Computed values

With ωB97M-V/SMD//B3LYP-D4, we obtain for the second activated complex formed when an aqueous OH⁻ ion cleaves the germanium–silicon bond of the SiGe model compound Ge(OH)F2-SiH3 (3 further explicit waters, etchant at 1 mol/L, associative path; at this point: Ge-Si breaks and H transfer) a Wiberg bond index (WBI) for the Ge-Si bond to the departing group of 0.10, an intrinsic atomic orbital partial charge on the central germanium atom of 1.85 e and an IAO charge on the leaving Si of -0.24 e.